When Yb2CrH6 [No. 225] is calculated with DFT (r2SCAN), the sizes of spin moments (with spin-orbit coupling, Yb) is 0.23 μB, the sizes of spin moments (with spin-orbit coupling, Cr) is 1.04 μB and the net spin moment (with spin-orbit coupling) is 1.83 μB per formula unit.

We ran r²SCAN+rVV10 on PaTa6Cl18 [R-3] and found that its bulk over shear modulus is 1.30, its longitudinal sound speed is 2.81 km/s, its transverse sound speed is 1.73 km/s, its mean sound speed is 1.91 km/s, its Debye temperature is 194 K and its minimum lattice thermal conductivity is 0.40 W/(m K).

When DyCrTeO6 [No. 163] is calculated with r²SCAN+U, the electrons per atom (filled shells, Dy 5d) is 1.1, the band centre from the valence band top (filled shells, Dy 5d) is -3.86 eV, the electrons per atom (filled shells, Cr 3d) is 4.1, the band centre from the valence band top (filled shells, Cr 3d) is -1.95 eV, the electrons per atom (filled shells, Te 5s) is 0.7 and the band centre from the valence band top (filled shells, Te 5s) is -9.95 eV.

When C11H14N2O4 [P21] is calculated with r²SCAN+rVV10, the electrons per atom (filled shells, C 2p) is 2.8, the band centre from the valence band top (filled shells, C 2p) is -5.16 eV, the electrons per atom (filled shells, H 1s) is 0.7, the band centre from the valence band top (filled shells, H 1s) is -5.54 eV, the electrons per atom (filled shells, O 2p) is 4.4 and the band centre from the valence band top (filled shells, O 2p) is -3.94 eV.

When GdBr3·6H2O [No. 13] is calculated with r²SCAN+rVV10, the formation energy is -1.31 eV/atom.

When Zr6C5 [P3112] is calculated with DFT (r2SCAN), the resistivity times mean free path along worst axis is 42.9 ×10⁻¹⁶ Ω m².

When Sr2ZnPdO5 [No. 36] is calculated with DFT (r2SCAN), the mean Bader basin volume (Sr) is 15.8 Å³, the mean Bader basin volume (Zn) is 10.5 Å³, the mean Bader basin volume (Pd) is 11.9 Å³ and the mean Bader basin volume (O) is 13.1 Å³.

We ran DFT (r2SCAN) on strontium sulfate (SrSO4) [No. 88] and found that its distance to the next valence band is 0.12 eV.

When C2H4N6O4 [No. 2] is calculated with r²SCAN+rVV10 shifted to the HSE06 gap, the refractive index at 589 nm (at 14° from a) is 1.58, the refractive index at 589 nm (nearly perpendicular to the ab plane) is 1.92 and the refractive index at 589 nm (at 39° from b) is 2.00.

We ran DFT (r2SCAN) on Zr4CuSi [No. 124] and found that its formation energy is -0.44 eV/atom.

We ran DFT (r2SCAN) on Ni2RhP [No. 63] and found that its formation energy is -0.49 eV/atom.

When CrTaO5 [No. 62] is calculated with r²SCAN+U, the sizes of spin moments (with spin-orbit coupling, Cr) is 0.79 μB and the net spin moment (with spin-orbit coupling) is 1.00 μB per formula unit.

We ran DFT (r2SCAN) on SrCu2Zn2 [No. 139] and found that its absorption of a small sphere in water (400 to 700 nm) is 24 μm²/μm³ and its absorption of a small sphere in water (700 to 1350 nm) is 3.1 μm²/μm³.

When La3Mg7Al4 [C2/m] is calculated with DFT (r2SCAN), the elastic constant (C46) is -3.8 GPa.

We ran DFT (r2SCAN) on Zr3PtAu2Al3 [P-62m] and found that its mean Bader charge (Zr) is 1.69 e, its mean Bader charge (Pt) is -3.84 e, its mean Bader charge (Au) is -2.96 e and its mean Bader charge (Al) is 1.56 e.

We ran DFT (r2SCAN) on Ca3PdPt8 [No. 166] and found that its volume is 18.4 Å³/atom.

We ran DFT (r2SCAN) on PuOsB4 [No. 65] and found that its volume is 10.3 Å³/atom.

When Li4TbDy3Te8 [R-3m] is calculated with r²SCAN+rVV10 (remark: 4f levels left out), the energy above hull is 0.0 meV/atom, the density is 6.21 g/cm³ and the formation energy with spin-orbit coupling is -1.512 eV/atom.

We ran DFT (r2SCAN) on SrMgGa4 [No. 191] (remark: metallic, and in good metals electrons carry most of the heat) and found that its electronic thermal conductivity by Wiedemann Franz at 300 K is 27 W/(m K), its bulk over shear modulus is 3.08, its longitudinal sound speed is 3.75 km/s, its transverse sound speed is 1.78 km/s, its mean sound speed is 2.00 km/s, its Debye temperature is 216 K and its minimum lattice thermal conductivity is 0.53 W/(m K).

When La7GeBi2N2 [No. 139] is calculated with r²SCAN+rVV10, the colour CIELAB (L*) is 68, the colour CIELAB (a*) is -3, the colour CIELAB (b*) is 0.00 and the colour CIELAB (C*) is 3.

We ran r²SCAN+U on MgFeRhO4 [No. 91] and found that its shear modulus is 71.2 GPa, its Young's modulus is 190 GPa, its Poisson ratio is 0.34, its density is 5.49 g/cm³, its hydrostatic bulk modulus is 193 GPa and its universal anisotropy index is 0.02.

When TbTmS4 [No. 8] is calculated with DFT (r2SCAN), the electron effective mass is 0.44 m_e.

When KReH2Cl8 [No. 2] is calculated with r²SCAN+rVV10 shifted to the HSE06 gap, the refractive index at 589 nm (at 12° from a) is 1.50, the refractive index at 589 nm (at 14° from b) is 2.10 and the refractive index at 589 nm (at 13° from c) is 2.23.

When La5NiGe2 [No. 55] is calculated with DFT (r2SCAN), the absorption of a small sphere in water (400 to 700 nm) is 16 μm²/μm³ and the absorption of a small sphere in water (700 to 1350 nm) is 5.1 μm²/μm³.